CdV2O6 [Amm2] by OFR2 => electron band mass 1.50 m_0